DFT results

RhBaSbO6 (space group P312, #149), at 300 K by DFT (r2SCAN) => a-axis lattice thermal conductivity 5.7 W/mK, κ_L along b 5.7 W/mK, lattice part of the thermal conductivity along c 2.8 W/mK
LiEuP4O12 (lithium europium tetraphosphate) (space group C2/c, #15), at 300 K by DFT (r2SCAN) => a-axis lattice thermal conductivity 2.9 W/mK, κ_L along b 2.5 W/mK, lattice part of the thermal conductivity along c 2.3 W/mK